Computed values

ThIrSn (space group #189), gap: HSE06
functional: r²SCAN, with independent particles
film thickness required to reach an optical density of 3 at 193 nm: 42 nm
optical constant n of the film at a wavelength of 193 nm: 1.59
film k at 193 nm: 2.56

HfTiPt4Zn2 (space group #123), gap: HSE06
functional: PBEsol, with independent particles
film thickness required to reach an optical density of 3 at 193 nm: 49 nm
optical constant n of the film at a wavelength of 193 nm: 1.70
film k at 193 nm: 2.19

AgBi8Cu7O8Se2S6 (space group Pm), gap: HSE06
functional: r²SCAN+rVV10 with the gap of HSE06, with independent particles
film thickness required to reach an optical density of 3 at 193 nm: 51 nm
optical constant n of the film at a wavelength of 193 nm: 2.57
film k at 193 nm: 2.00

Sr8Zr2Ta19Fe19Co2Sb21S8 (space group #44), gap: HSE06
functional: r²SCAN with the gap of HSE06, with independent particles
film thickness required to reach an optical density of 3 at 193 nm: 43 nm
optical constant n of the film at a wavelength of 193 nm: 2.03
film k at 193 nm: 2.43

LiCuFeSnS4 (space group #82), gap: HSE06
functional: r²SCAN with the gap of HSE06, with independent particles
film thickness required to reach an optical density of 3 at 193 nm: 92 nm
optical constant n of the film at a wavelength of 193 nm: 2.38
film k at 193 nm: 1.13

Ir2Te5 (space group #2), gap: HSE06
functional: r²SCAN+rVV10, with independent particles
film thickness required to reach an optical density of 3 at 193 nm: 56 nm
optical constant n of the film at a wavelength of 193 nm: 1.60
film k at 193 nm: 1.93

Na4In3AlTe8 (space group P-4), gap: HSE06
functional: r²SCAN+rVV10 with the gap of HSE06, with independent particles
film thickness required to reach an optical density of 3 at 193 nm: 53 nm
optical constant n of the film at a wavelength of 193 nm: 1.80
film k at 193 nm: 2.02

W4Al3B4 (space group Immm), gap: HSE06
functional: PBEsol, with independent particles
film thickness required to reach an optical density of 3 at 193 nm: 39 nm
optical constant n of the film at a wavelength of 193 nm: 2.32
film k at 193 nm: 2.64

silver iodide (AgI) (space group #216), gap: HSE06
functional: r²SCAN with the gap of HSE06, with independent particles
film thickness required to reach an optical density of 3 at 193 nm: 83 nm
optical constant n of the film at a wavelength of 193 nm: 2.71
film k at 193 nm: 1.23

BiCu2O4 (space group #88), gap: HSE06
functional: r²SCAN+U with the gap of HSE06, with independent particles
film thickness required to reach an optical density of 3 at 193 nm: 91 nm
optical constant n of the film at a wavelength of 193 nm: 2.27
film k at 193 nm: 1.15

Ag3Ru4Te8SBr (space group #4), gap: HSE06
functional: r²SCAN+rVV10 with the gap of HSE06, with independent particles
film thickness required to reach an optical density of 3 at 193 nm: 62 nm
optical constant n of the film at a wavelength of 193 nm: 1.63
film k at 193 nm: 1.73

Ta2BBi (space group #63), gap: HSE06
functional: r²SCAN, with independent particles
film thickness required to reach an optical density of 3 at 193 nm: 46 nm
optical constant n of the film at a wavelength of 193 nm: 1.82
film k at 193 nm: 2.33

Ga8Bi3Sb5 (space group #81), gap: HSE06
functional: r²SCAN+rVV10, with independent particles
film thickness required to reach an optical density of 3 at 193 nm: 51 nm
optical constant n of the film at a wavelength of 193 nm: 0.79
film k at 193 nm: 2.26

VCoSi (space group #62), gap: own
functional: r²SCAN, with independent particles
film thickness required to reach an optical density of 3 at 193 nm: 57 nm
optical constant n of the film at a wavelength of 193 nm: 1.84
film k at 193 nm: 1.88

Ta5AlSb2 (space group #140), gap: HSE06
functional: PBEsol, with independent particles
film thickness required to reach an optical density of 3 at 193 nm: 43 nm
optical constant n of the film at a wavelength of 193 nm: 2.41
film k at 193 nm: 2.41